| Formula | Space group | Case | Method | Remark | Result |
|---|---|---|---|---|---|
| single Rh adatom at a close-packed step of Al(100) | - | - | transition-state theory on RPBE with r2SCAN+rVV10's prefactor | the same calculation in r2SCAN+rVV10 missed its lab check on barriers; the adatom is metastable, as it's lower once it enters or rearranges the surface; the prefactor is assumed, and may be tenfold off | k_edge per path for hopping along the step foot (T = 25 °C) 34 s⁻¹; k_edge per path for hopping along the step foot (T = 100 °C) 5000 s⁻¹; k_edge per path for hopping along the step foot (T = 250 °C) 1.5e+06 s⁻¹; k_edge per path for hopping along the step foot (T = 400 °C) 3.6e+07 s⁻¹ |
| α-quartz SiO2 | - | C_{Si}-Zr_{Si}, charge +1, spin 1/2, about C1 symmetry, nucleus: Si with 4 O at 1.60 to 1.63 Å, 3.4 Å from the atom with the most spin | r2SCAN on HSE06 geometries | - | local spin population from Voronoi analysis 0.000 electrons |
| monoclinic HfO2 | P21/c | W_{Hf}-Vac_{Hf}, total magnetization (μB): 2 for q = +2, 1 for q = +1 | DFT-HSE06 | the same atoms are lower as another defect; the pair isn't bound at some charges; from an extrapolated curve; such barriers missed their lab check, and real ones can be far lower | classical e⁻ capture barrier (CCD curve crossing, q_initial = +2) 1.53 eV; Marcus barrier for conduction-band electron capture by the +2 charge state 1.74 eV |
| gas-phase ligand exchange Ta(N(CH3)2)5 + SiH2Cl2 → TaH(N(CH3)2)4 + SiHCl2N(CH3)2 | - | - | r2SCAN-D4//ωB97X-D3(BJ) | not checked against measurements | H(TS) − ΣH(isolated starting reactants) at 298 K for step 2 of 2 on the singlet path 12.5 kJ mol⁻¹ |